DFT results

With r2SCAN, we obtain for Cl in the Σ7 (0001) twist grain boundary of HCP Ru (one impurity atom per 1.33 nm²) (remark: only its sign was checked against measurements) a Rice-Wang change in the work of separation per solute atom (negative if embrittling) (solute at its most stable site on either fracture surface) of -5.07 eV and a change in the work of separation per area (solute at its most stable site on either fracture surface) of -0.61 J/m². With PBEsol, we obtain for Mn at the Σ7 (321)[-111] symmetric tilt grain boundary in fcc Cu (one solute atom per 0.96 nm²) (remark: only its sign in r2SCAN was checked against measurements) a Rice-Wang change in the work of separation per solute atom (negative if embrittling) (solute at its most stable site on either fracture surface) of 0.37 eV. Calculations on S solute atom at the Σ9 (114) symmetric tilt grain boundary about the [1$\bar{1}$0] axis in body-centred cubic Mo (one impurity atom per 0.84 nm²) with r2SCAN (remark: only its sign was checked against measurements) yield a Rice-Wang change in the work of separation per solute atom (negative if embrittling) (solute left where the cleavage finds it) of -1.59 eV and a change in the work of separation per area (solute left where the cleavage finds it) of -0.30 J/m². With PBEsol, we obtain for S at the Σ5 (001) twist grain boundary in fcc Rh (one solute atom per 0.72 nm²) (remark: only its sign in r2SCAN was checked against measurements) a Rice-Wang change in the work of separation per solute atom (negative if embrittling) (solute left where the cleavage finds it) of -1.93 eV. With PBEsol, we obtain for Th segregated at the Σ5 (310)[001] symmetric tilt grain boundary in fcc Ir (one impurity atom per 0.94 nm²) (remark: only its sign in r2SCAN was checked against measurements) a Rice-Wang change in the work of separation per solute atom (negative if embrittling) (solute at its most stable site on either fracture surface) of -1.40 eV. With r2SCAN, we obtain for C at the coincidence interface of Rh(111) with Si-terminated 3C-SiC(111) (one solute atom per 0.75 nm², matched at 4:3 surface cells, rotated by 30°, SiC strained by 0.7% and 0.7%) (remark: this method missed its lab check; an idealized interface, with no sites tried inside the SiC; the conductor would break within itself first; includes a transfer of charge that parted faces wouldn't have) a Rice-Wang change in the work of separation per solute atom (negative if embrittling) (solute on the SiC fracture surface) of 0.00 eV and a change in the work of separation per area (solute on the SiC fracture surface) of 0.00 J/m². Calculations on Zn_Al at the Σ3 (112)[1$\bar{1}$0] STGB in CsCl-type NiAl (one impurity atom per 0.80 nm²) with r2SCAN (remark: not checked against measurements) yield a Rice-Wang change in the work of separation per solute atom (negative if embrittling) (solute at its most stable site on either fracture surface) of -0.16 eV, a change in the work of separation per area (solute at its most stable site on either fracture surface) of -0.03 J/m² and a free-surface segregation energy from a substitutional site in bulk NiAl (negative if bound) (solute at its most stable site on either fracture surface) of -0.36 eV. With RPBE, we obtain for Cl in place of an interfacial Ni atom in the NiAl(110)/Ru(0001) coincidence cell (A = 0.93 nm² per solute, coincidence lattice of 8:15 surface meshes, azimuthal rotation 30°, Ru strained by -0.2% and -2.2%) (remark: the same calculation in r2SCAN missed its lab check; an idealized interface, with no sites tried inside the Ru; the conductor would break within itself first) a Rice-Wang change in the work of separation per solute atom (negative if embrittling) (solute on the NiAl fracture surface) of -2.83 eV.